crystal	theory	valence offset (film less substrate) [eV]	conduction offset (film less substrate) [eV]
rhombohedral ZnSnF₆(011̄2)/orthorhombic LiB₃O₅(210) heterojunction	r2SCAN+rVV10 with HSE06 band edges	-1.95	-4.04
defect chalcopyrite ZnAl₂Te₄(100)/tetragonal Cu₂CdSiTe₄(001) heterojunction	r2SCAN+rVV10 with HSE06 band edges	-1.84	-0.787
Amm2 BaTiO3(010) on P63/mmc CaIn2P2(10-10)	r2SCAN+rVV10 with HSE06 band edges	-3.54	-1.17
monoclinic SrBi₂O₄(100)/olivine-type BeAl₂O₄(010) heterojunction	r2SCAN+rVV10 with HSE06 band edges	1.67	-3.20
rhombohedral KYS₂(101̄1)/cubic Si(100) heterojunction	r2SCAN+rVV10 with HSE06 band edges	-1.84	0.291
Pnma CaZrO3(001) on F-43m InP(110)	r2SCAN+rVV10 with HSE06 band edges	-3.02	1.23
half-Heusler LiZnP(110)/tetragonal CuInS₂(110) heterojunction	r2SCAN+rVV10 with HSE06 band edges	0.562	1.23
cubic AlAs(110)/hexagonal InGaO₃(112̄0) heterojunction	r2SCAN+rVV10 with HSE06 band edges	2.83	1.51